Simulation summary

At the GGA-PBEsol level, a neutral vacancy on the Al sublattice in Y₄Au₃Al in No. 25 (relative to the pure elements, supercell of 32 atoms) shows a formation energy E_f of 1.31 eV.
According to HSE, TiRh₂ in No. 65 has an average DOS within approximately ±0.2 eV of the Fermi level of 0.467 states/eV per atom.
At the GGA-PBEsol level, the HgZn₃SSe₃(010) surface in No. 8 (6.0 Å thick film) shows a computed smallest direct gap of 1.559 eV.
According to GGA-PBEsol, the MgInSnBi(110) surface in No. 99 (12.2 Å thick film) has an E_vac − EF of 3.97 eV.
At the HSE level, a neutral interstitial H atom in PdCu₄In in No. 216 (relative to the pure elements, supercell of 24 atoms) (remark: doubtful: it includes the strain energy of another functional's geometry) shows a formation energy E_f of 0.45 eV.
At the BEEF-vdW level, neutral antisite Ta on the As sublattice (5-fold site) in TaAs₂ (tantalum diarsenide) in No. 12 (36-atom host supercell, As-rich regime) (remark: doubtful: it includes the strain energy of another functional's geometry) shows a formation energy E_f of 4.31 eV.
At the MACE-MPA-0 (machine-learned potential) level, a neutral Ge vacancy (next to 2 Ge, 3 Si and 5 W) in W4MoGe5Si5 in Cm (30-atom cell, from the pure elements) shows a formation energy E_f of 1.03 eV.
At the r²SCAN level, Eu₃B₂O₆ in No. 167 shows a highest spin magnetic moment among all atomic sites of 6.567 μ_B.
At the HISS+SOC level, the Sr₂RuH₆(111) surface in No. 225 (13.0 Å thick film) (remark: doubtful: it includes the strain energy of another functional's geometry) shows a γ_surf of 0.51 J/m^2.
At the HSE level, O-site N (3-fold site) in M-type gadolinium tantalate (1 in every 16 substituted) (remark: doubtful) shows a computed widest DOS gap near the Fermi level EF of 2.359 eV.
According to r2SCAN+SOC, Ti₁₁Sb₅ in No. 5 has an average DOS within approximately ±0.4 eV of the Fermi level of 0.945 states/eV per atom.
According to HSE, the (001) facet of MoSi₂ (molybdenum disilicide) in No. 62 (12.5 Å thick film) has an E_vac − EF of 3.72 eV. Experiment gives MoSi2 (I4/mmm) a work function of 4.5 eV (approximate mid-value of reported values).